Calculated properties

Formula  Symmetry  Functional  Result
TaTiNbMo3  No. 8  DFT-r2SCAN  ρ_calc 10.23 g/cm^3; nearest-neighbor distance averaged over all atoms 2.725 angstrom
NiCo6Al  No. 123  DFT-r2SCAN  cell volume per atom 11.1 Å^3/atom